DFT results

rhombohedral Y2CI2 (R-3m), sheet, layer count 1 | LDA | hole mass (harmonic mean over directions) 0.320 m_e
orthorhombic ordered Cs0.5Rb1.5CaH4 (Amm2) | HSE06 | hole mass (harmonic mean over directions) 1.392 m_e | energy of mixing from Cs2CaH4 and Rb2CaH4 in the I4/mmm structure 2.704 meV/atom
orthorhombic Sr2ZnAsBi (Cmc21) | WC (remark: doubtful: the gap is so narrow that the bands may be inverted) | hole mass (harmonic mean over directions) 0.090 m_e
W5S7Se3 (Cm), sheet, 2 layers | r²SCAN+D3(BJ) | hole mass (harmonic mean over directions) 1.024 m_e
monoclinic SrCuInSe3 (P21/m) | rMS-RPBEl (remark: doubtful) | hole mass (harmonic mean over directions) 0.823 m_e
InPS2Se2 (C2) | r²SCAN-L | hole mass (harmonic mean over directions) 0.744 m_e
Sr2TeSe5 (Cmm2) | PBEsol | hole mass (harmonic mean over directions) 0.448 m_e | median energy of the optical transitions 2.893 eV | energy of mixing from SrTe3 and SrSe3 in the P-421m structure -30.77 meV/atom
CsLiCdO2 (C2/m) | r²SCAN (remark: doubtful) | hole mass (harmonic mean over directions) 2.300 m_e
monoclinic ordered HfS1.2Se0.8 (C2/m) | rVV10 | hole mass (harmonic mean over directions) 0.408 m_e
AuCoS2 (R-3m) | LDA+U (remark: doubtful: the gap is so narrow that the bands may be inverted) | hole mass (harmonic mean over directions) 0.677 m_e
CaLaAsSe (R3m) | optB88-vdW | hole mass (harmonic mean over directions) 0.571 m_e
CsRb3Pt2Bi4 (Amm2) | r²SCAN (remark: doubtful) | hole mass (harmonic mean over directions) 1.198 m_e